DFT results

We ran r2SCAN+rVV10 on Lu-substituted GaN in the layered hexagonal phase, kept flat, with Lu at 8.33% cation-site occupancy (clamped to the wurtzite phase's (0001) plane at +3% biaxial strain, one quasi-random Ga44Lu4N48 cell) (remark: not checked against measurements) and found that its ΔE relative to the wurtzite film is 373.6 meV per formula unit.
We ran LDA on Gd-substituted AlN in the layered hexagonal phase, kept flat, with Gd at 16.7% cation-site occupancy (clamped to the wurtzite phase's (0001) plane at +1% biaxial strain, one quasi-random Al40Gd8N48 cell) (remark: not checked against measurements) and found that its ΔE relative to the wurtzite film is 334.5 meV per formula unit.
We ran HSE06 on r2SCAN+rVV10 geometries on La-substituted GaN in the layered hexagonal phase, kept flat, with La at 16.7% cation-site occupancy (clamped to the wurtzite phase's (0001) plane at +3% biaxial strain, one quasi-random Ga40La8N48 cell) (remark: not checked against measurements) and found that its ΔE relative to the wurtzite film is 365.0 meV per formula unit.
We ran r2SCAN on In-substituted AlN in the layered hexagonal phase, kept flat, with In at 33.3% cation-site occupancy (clamped to the wurtzite phase's (0001) plane at -2% biaxial strain, one quasi-random Al32In16N48 cell) (remark: not checked against measurements) and found that its ΔE relative to the wurtzite film is 640.7 meV per formula unit.